Calculated properties

[SOGGA] V6Cr5Al (space group Immm) (remark: doubtful: it includes the strain energy of another functional's geometry): E_f = -0.1 eV/atom
[r2SCAN+D3(BJ)] CTe2 (space group P4_2/mnm), at 2 GPa: cell length a = 6.540 Å, c = 4.315 Å, mass density = 4.808 g cm⁻³, mean NN distance = 1.903 Å, shortest bond length from C to its first coordination sphere = 1.903 Å, longest C bond length in the first coordination shell = 1.903 Å